crystal; system; theory; remark; result
an antiparallel bilayer of CdI2-type ZnCl2 on PtS2 in AbC BaC stacking; sites lettered from the bottom, anions in capitals, strained to a common lattice; r²SCAN+rVV10; "not checked against measurements; rough, as the fitted sliding curve is poor"; interlayer shear phonon frequency with the layers treated as rigid 16.6 cm-1
clean 4H-SiC (11-20); "surface C atom (bonded to 3 Si, and to C of the adsorbate; 0.1 Å above the adsorbate-free surface's top heavy atom) beside intact adsorbed acetic acid, surface coverage 0.93 nm⁻²"; r²SCAN+rVV10; at best metastable, as a reacted form is lower; "shortest C–Si bond length 1.85 Å; maximum C–Si bond length 2.00 Å; surface–adsorbate C–C bond distance 1.59 Å"